Calculated properties

HSE06 predicts that Pb$_{\mathrm{Bi}}$ in bismuth gallium sulfide (Bi$_3$GaS$_6$) [Cmc2$_1$] (site 8b at 0.19 0.4 0.07) has a (3+/1+) transition level above the valence band of 0.54 eV, a (3+/1+) transition level below the conduction band of 1.60 eV, a (1+/1-) transition level above the valence band of 0.99 eV and a (1+/1-) transition level below the conduction band of 1.15 eV.
r²SCAN predicts that the (10-1) surface of Li2Cu2TeO6 [C2/m] (ending in O over 2 O) has a change in distance of the outermost O atoms from the slab midplane on relaxation of -0.14 Å.
HSE06 predicts that the (110) surface of Sr3CuIrO6 [C2/c] (ending in SrO over O, from the bulk band edges) has an electron affinity (EA) of 2.6 eV.
r²SCAN+rVV10 with HSE06 band edges gives S on As's site in ScAsS3 [Pnma] (in the growth that favours it most) a defect formation energy at the valence band maximum (q = +1) of 0.53 eV, a defect formation energy at the valence band maximum (q = 0) of 1.10 eV and a defect formation energy at the valence band maximum (q = -1) of 1.81 eV.